Computed values

aminated (001) surface of monoclinic HfO2 with 3.8 bridging NH2 and 3.8 bridging OH groups per nm², O atom (bonded to N of the surface) of reacted O3 (split into HO2 (with H from the slab, on Hf) and H2NO (with NH2 from the slab, with no bond to the surface)), coverage 0.95 per nm² | r2SCAN+rVV10 (remark: the surface is metastable, as it has a lower form; other products may be lower) | oxygen–nitrogen bond distance to the surface 1.22 Å | z coordinate relative to the highest non-hydrogen atom of the slab without adsorbate 2.5 Å